When RhPt4B3 in Cc is calculated with r2SCAN meta-GGA, the nearest neighbours (Rh–B) is 2.06 Å and the nearest neighbours (Pt–B) is 2.11 Å.

When BaAg4In4 in P42/nmc is calculated with r2SCAN meta-GGA, the nearest neighbours (Ag–Ag) is 2.78 Å, the nearest neighbours (Ag–In) is 2.80 Å and the nearest neighbours (Ba–Ag) is 3.64 Å.

When K5UO5 in C2/m is calculated with r2SCAN+U, the nearest neighbours (U–O) is 2.10 Å and the nearest neighbours (K–O) is 2.58 Å.

When La3ZnSi3 in Imm2 is calculated with r2SCAN meta-GGA, the nearest neighbours (Zn–Si) is 2.41 Å, the nearest neighbours (Si–Si) is 2.46 Å and the nearest neighbours (La–Si) is 3.17 Å.

We ran r2SCAN meta-GGA on La2AuZnGe2 in Pmm2 and found that its nearest neighbours (Zn–Ge) is 2.45 Å, its nearest neighbours (Au–Ge) is 2.56 Å, its nearest neighbours (La–Ge) is 3.28 Å and its nearest neighbours (La–Au) is 3.30 Å.

When VNi3Pt in Cm is calculated with r2SCAN meta-GGA, the nearest neighbours (V–Ni) is 2.48 Å, the nearest neighbours (Ni–Ni) is 2.49 Å and the nearest neighbours (Ni–Pt) is 2.57 Å.

When VCo2Pt in P4/mmm is calculated with r2SCAN meta-GGA, the nearest neighbours (Co–Pt) is 2.60 Å and the nearest neighbours (V–Co) is 2.60 Å.

We ran r2SCAN+U on Ruddlesden-Popper BaGd2Mn2O7 in P42/mnm and found that its nearest neighbours (Mn–O) is 1.98 Å, its nearest neighbours (Gd–O) is 2.22 Å and its nearest neighbours (Ba–O) is 2.70 Å.

When CaAuIn5 in P4/mmm is calculated with r2SCAN meta-GGA, the nearest neighbours (Au–In) is 2.87 Å, the nearest neighbours (In–In) is 3.14 Å and the nearest neighbours (Ca–In) is 3.25 Å.

When Cd2CoBr6 in P-31m is calculated with r2SCAN+U+rVV10, the nearest neighbours (Co–Br) is 2.63 Å and the nearest neighbours (Cd–Br) is 2.77 Å.

When Na3Br2Cl in Immm is calculated with r2SCAN+rVV10, the nearest neighbours (Na–Cl) is 2.82 Å and the nearest neighbours (Na–Br) is 2.90 Å.

We ran r2SCAN meta-GGA on Sc8Pd2Pt in C2/m and found that its nearest neighbours (Sc–Pd) is 2.62 Å and its nearest neighbours (Sc–Pt) is 2.75 Å.

We ran r2SCAN meta-GGA on SrIn2As2O7 in R32 and found that its nearest neighbours (As–O) is 1.78 Å, its nearest neighbours (In–O) is 1.96 Å and its nearest neighbours (Sr–O) is 2.58 Å.

We ran r2SCAN+rVV10 on MnVS4 in P2/m and found that its nearest neighbours (Mn–S) is 2.33 Å and its nearest neighbours (V–S) is 2.36 Å.

We ran r2SCAN meta-GGA on FePd12Al3 in P4/mmm and found that its nearest neighbours (Fe–Pd) is 2.72 Å, its nearest neighbours (Pd–Al) is 2.72 Å and its nearest neighbours (Pd–Pd) is 2.72 Å.

We ran r2SCAN+rVV10 on Rb2TlHgCl5 in Cmcm and found that its nearest neighbours (Hg–Cl) is 2.58 Å, its nearest neighbours (Tl–Cl) is 2.92 Å and its nearest neighbours (Rb–Cl) is 3.33 Å.